Simulation summary

Task: estimate the hybrid DFT (HSE06) result for tetragonal PtRuW2 in P4/mmm, No. 123.
Answer: Fermi velocity averaged over the Fermi surface 8.438 10⁵ m/s

Q: What does hybrid DFT (HSE06) give for BaSrPt in I4mm (remark: doubtful)?
A: The Fermi velocity averaged over the Fermi surface is 3.599 10⁵ m/s.

Q: What does DFT (PBEsol) give for hexagonal Ag2PtZn in P-6m2, No. 187 (on the lattice of PtAuAg2) (remark: doubtful)?
A: The Fermi velocity averaged over the Fermi surface is 8.435 10⁵ m/s.

Q: What does r2SCAN+D3(BJ)-ATM give for tetragonal AgCdCu in I4mm, No. 107 (remark: doubtful)?
A: The Fermi velocity averaged over the Fermi surface is 13.02 10⁵ m/s.

Q: What does rVV10 give for L12 Pt3Ag in Pm-3m?
A: The Fermi velocity averaged over the Fermi surface is 3.961 10⁵ m/s.

Task: estimate the DFT (r2SCAN) result for B2 PdCu in Pm-3m.
Answer: Fermi velocity averaged over the Fermi surface 3.302 10⁵ m/s, modulus of rigidity (Hill average) 52.38 GPa, Hill Young's modulus E_H 142.8 GPa, elastic tensor component C11 200.8 GPa, elastic tensor component C12 161.5 GPa and elastic tensor component C44 98.48 GPa

Q: What does hybrid DFT (HSE06) give for Ti3Sn in Pm-3m (+1% uniaxial strain along [111]) (remark: doubtful)?
A: The Fermi velocity averaged over the Fermi surface is 2.225 10⁵ m/s.

Task: estimate the r2SCAN+rVV10 result for CaCuB in P-6m2 (remark: doubtful).
Answer: Fermi velocity averaged over the Fermi surface 4.981 10⁵ m/s